When rhombohedral Co4GaGe3 [R3] is calculated with r²SCAN, the mass density is 8.87 g/cm³, the energy above the lowest-energy combination of other phases is 39 meV per atom, the crystal binding energy relative to isolated atoms is 4.26 eV per atom and the DOS at the Fermi level is 0.19 per eV per atom.
We ran r²SCAN on orthorhombic Ti2Pt3 [Cmcm] and found that its mass density is 14.51 g/cm³, its energy above the lowest-energy combination of other phases is 15 meV per atom, its crystal binding energy relative to isolated atoms is 6.29 eV per atom and its DOS at the Fermi level is 0.56 per eV per atom.
We ran r²SCAN+rVV10 on tetragonal MgBiSb [P4/nmm] and found that its mass density is 6.72 g/cm³, its energy above the lowest-energy combination of other phases is 349 meV per atom, its crystal binding energy relative to isolated atoms is 2.31 eV per atom and its DOS at the Fermi level is 0.33 per eV per atom.
When orthorhombic Cu2AlSe3 [Imm2] is calculated with r²SCAN+rVV10, the mass density is 5.17 g/cm³, the energy above the lowest-energy combination of other phases is -1 meV per atom, the crystal binding energy relative to isolated atoms is 3.91 eV per atom and the DOS at the Fermi level is 0.52 per eV per atom.
When La2Ta2O7Cl2 [C2/m] is calculated with r²SCAN, the mass density is 6.94 g/cm³, the energy above the lowest-energy combination of other phases is -7 meV per atom and the crystal binding energy relative to isolated atoms is 6.85 eV per atom.
When ZnAl2Se4 [I-4] is calculated with r²SCAN, the mass density is 4.27 g/cm³, the energy above the lowest-energy combination of other phases is -30 meV per atom and the crystal binding energy relative to isolated atoms is 3.67 eV per atom. As measured, it has a density of 4.37 g/cm³ (direct experimental density, not x-ray).
We ran r²SCAN on monoclinic Hf2Zr2N3 [C2/m] and found that its mass density is 10.19 g/cm³, its energy above the lowest-energy combination of other phases is 32 meV per atom, its crystal binding energy relative to isolated atoms is 7.21 eV per atom and its DOS at the Fermi level is 0.35 per eV per atom.
We ran r²SCAN+rVV10 on D022 NbAl3 [I4/mmm] and found that its mass density is 4.60 g/cm³, its energy above the lowest-energy combination of other phases is -79 meV per atom, its crystal binding energy relative to isolated atoms is 4.98 eV per atom and its DOS at the Fermi level is 0.13 per eV per atom. Measurements on NbAl3 (DO22, I4/mmm) find a density of 4.5 g/cm³ (approximate).
We ran r²SCAN on LaZn3Ge [I4mm] and found that its mass density is 7.02 g/cm³, its energy above the lowest-energy combination of other phases is -11 meV per atom and its DOS at the Fermi level is 0.26 per eV per atom.
When orthorhombic AcTaO4 [Cmc2_1] is calculated with r²SCAN, the mass density is 9.18 g/cm³, the energy above the lowest-energy combination of other phases is -86 meV per atom and the crystal binding energy relative to isolated atoms is 7.34 eV per atom.
When hexagonal ZnMoN2 [P6_3mc] is calculated with r²SCAN, the mass density is 7.51 g/cm³ and the crystal binding energy relative to isolated atoms is 4.58 eV per atom.
We ran r²SCAN on cubic Mo3Zn3C [Fd-3m] and found that its mass density is 9.10 g/cm³, its crystal binding energy relative to isolated atoms is 4.25 eV per atom and its DOS at the Fermi level is 0.118 per eV per atom.
We ran r²SCAN on tetragonal ScNbO4 (scandium niobate) [I4_1md] (spin polarisation off) and found that its mass density is 4.70 g/cm³ and its crystal binding energy relative to isolated atoms is 6.96 eV per atom.
We ran r²SCAN+rVV10 on hexagonal InMo3S3 [P6_3/m] and found that its mass density is 5.92 g/cm³, its energy above the lowest-energy combination of other phases is 41 meV per atom and its crystal binding energy relative to isolated atoms is 4.85 eV per atom.
When monoclinic Zr3TiN [C2/m] is calculated with GGA-PBEsol, the mass density is 6.31 g/cm³, the energy above the lowest-energy combination of other phases is 70 meV per atom and the DOS at the Fermi level is 1.07 per eV per atom.
We ran r²SCAN on monoclinic Rb2TeO3 (rubidium tellurite) [C2/m] and found that its mass density is 4.09 g/cm³, its energy above the lowest-energy combination of other phases is 11 meV per atom and its crystal binding energy relative to isolated atoms is 3.65 eV per atom.
When Pu2Al3Ge3 [Pmmm] is calculated with r²SCAN+rVV10, the mass density is 8.74 g/cm³, the energy above the lowest-energy combination of other phases is 19 meV per atom, the crystal binding energy relative to isolated atoms is 4.29 eV per atom and the DOS at the Fermi level is 0.84 per eV per atom.
We ran r²SCAN+rVV10 on hexagonal NaBeAs [P6_3/mmc] and found that its mass density is 3.23 g/cm³, its energy above the lowest-energy combination of other phases is -116 meV per atom and its crystal binding energy relative to isolated atoms is 3.23 eV per atom. In the lab, NaBeAs (P63/mmc) shows a density of 3.16 g/cm³ (Ni2In type, directly measured density).
We ran r²SCAN+U on triclinic Li4FeW2SbO12 [P1] and found that its mass density is 6.30 g/cm³ and its energy above the lowest-energy combination of other phases is 42 meV per atom.
When GdCuBr [P-3m1] is calculated with r²SCAN+rVV10, the mass density is 6.68 g/cm³, the energy above the lowest-energy combination of other phases is 27 meV per atom, the crystal binding energy relative to isolated atoms is 4.36 eV per atom and the DOS at the Fermi level is 0.52 per eV per atom.
When cubic MgPo (magnesium polonide) [F-43m] is calculated with r²SCAN+rVV10, the mass density is 5.33 g/cm³ and the crystal binding energy relative to isolated atoms is 2.86 eV per atom. Measurements on MgPo (NiAs type, P63/mmc) find a density of 6.7 g/cm³ (calculated from lattice parameters).
We ran r²SCAN on beta-bismuth tantalate and found that its mass density is 9.22 g/cm³, its energy above the lowest-energy combination of other phases is 9 meV per atom and its crystal binding energy relative to isolated atoms is 6.02 eV per atom. In the lab, BiTaO4 (phase not stated) shows a density of 9.149 g/cm³ (from XRD lattice parameters).
When cubic Ba6In7O16 [I-43d] is calculated with r²SCAN, the mass density is 4.73 g/cm³, the energy above the lowest-energy combination of other phases is 92 meV per atom, the crystal binding energy relative to isolated atoms is 4.74 eV per atom and the DOS at the Fermi level is 0.08 per eV per atom.
We ran r²SCAN+rVV10 on tetragonal La4Bi3Br [I4/mmm] and found that its mass density is 7.55 g/cm³, its energy above the lowest-energy combination of other phases is 27 meV per atom, its crystal binding energy relative to isolated atoms is 4.63 eV per atom and its DOS at the Fermi level is 0.45 per eV per atom.